Computed values

* tetragonal Cd4SSeTe2 (P-42m): r²SCAN formation energy per atom -0.64 eV/atom
* MnGe (P213): GGA-PBEsol formation energy per atom -0.19 eV/atom
* monoclinic CdCoSeTe (Cm): GGA-PBE (remark: doubtful: it includes the strain energy of another functional's geometry) formation energy per atom -0.16 eV/atom
* tetragonal ZrTaC2 (P4/mmm): GGA-PBEsol formation energy per atom -0.81 eV/atom
* rhombohedral Gd2Co17C3 (R-3m): PBE+U formation energy per atom -0.03 eV/atom
* Sc2CuSiN4 (P-6m2): DFT-LDA (remark: doubtful: it includes the strain energy of another functional's geometry) formation energy per atom -1.06 eV/atom
* trigonal Ti4S2Se3Te3 (P3m1): optB88-vdW (remark: doubtful: it includes the strain energy of another functional's geometry) formation energy per atom -1.01 eV/atom
* ZrNbO4 (P-4m2): DFT-LDA formation energy per atom -3.32 eV/atom
* tetragonal Ga4PN2Sb (I-42m): PET-OMAD-S (machine-learned potential) formation energy per atom -0.07 eV/atom
* tetragonal CdMnSe2 (I-42d): SevenNet-0 (machine-learned potential) formation energy per atom -0.53 eV/atom
* monoclinic Co3Fe (C2/m): GGA-PBE formation energy per atom 0.02 eV/atom
* trigonal VCo2Si6 (P-3m1): GGA-PBEsol formation energy per atom -0.42 eV/atom